r2SCAN gives Zr2Ti4NbN7 (R-3m) a formation energy of -1.79 eV per atom.

PBEsol gives La3Al2Tl2Sn2 (Cm) a formation energy of -0.52 eV per atom.

rSCAN predicts that Ta2WSn (Ama2) (remark: doubtful: it includes the strain energy of another functional's geometry) has a formation energy of 0.00 eV per atom.

PBEsol predicts that Ni3GeSe4 (I-42m) has a formation energy of -0.22 eV per atom.

LDA gives a free-standing 2D crystal of VSe2H (R3m) (1 layer) (remark: doubtful: it includes the strain energy of another functional's geometry) a formation energy of -0.62 eV per atom.

rev-vdW-DF2 gives BiSb3SeTe5 (Cm) a formation energy of -0.17 eV per atom.

LDA gives MgZn3O4 (Cmcm) (remark: doubtful: it includes the strain energy of another functional's geometry) a formation energy of -1.88 eV per atom.

r2SCAN+SOC predicts that Pd2SnP (Pnma) (remark: doubtful: it includes the strain energy of another functional's geometry) has a formation energy of -0.43 eV per atom.

PBEsol predicts that Nb2N3 (Pnma) has a formation energy of -1.12 eV per atom.

r2SCAN gives BaCa3Co2Na2N2 (Fmmm) a formation energy of -0.14 eV per atom.

r2SCAN predicts that BaMnWO6 (P312) has a formation energy of -2.55 eV per atom.

HSE06 gives YCo2Si2 (I4/mmm) (remark: doubtful: it includes the strain energy of another functional's geometry) a formation energy of -0.69 eV per atom.

optB88-vdW gives Ti5WGe2Si2 (Cmmm) (remark: doubtful: it includes the strain energy of another functional's geometry) a formation energy of -0.30 eV per atom.

AM05 predicts that PtCd4 (I4/m) (remark: doubtful: it includes the strain energy of another functional's geometry) has a formation energy of -0.15 eV per atom.

vdW-DF-C09 gives beta-NaFeO2-type cadmium germanium nitride (remark: doubtful: it includes the strain energy of another functional's geometry) a formation energy of -0.28 eV per atom.

r2SCAN predicts that NbCr (Pm-3m) has a formation energy of 0.18 eV per atom.

HSE06 predicts that NbMo3 (Fm-3m) (remark: doubtful: it includes the strain energy of another functional's geometry) has a formation energy of -0.09 eV per atom.

BEEF-vdW gives a free-standing 2D crystal of Zr3NbTe8 (R-3m) (1 layer) a formation energy of -0.67 eV per atom.

r2SCAN+rVV10 predicts that MgScCu2 (P6_3/mmc) has a formation energy of -0.18 eV per atom.

r2SCAN+SOC predicts that Ba2Zn (I4/mmm) (remark: doubtful: it includes the strain energy of another functional's geometry) has a formation energy of -0.15 eV per atom.

OFR2 predicts that RhCo3 (P4/mmm) (remark: doubtful: it includes the strain energy of another functional's geometry) has a formation energy of 0.07 eV per atom.

r2SCAN predicts that TaNb3Ru12 (Im-3m) has a formation energy of -0.17 eV per atom.

HSE06 predicts that Hf4C2SbAs (P-6m2) (remark: doubtful: it includes the strain energy of another functional's geometry) has a formation energy of -0.98 eV per atom.

MS-B86bl gives SrPuO4 (R-3m) (remark: doubtful: it includes the strain energy of another functional's geometry) a formation energy of -2.68 eV per atom.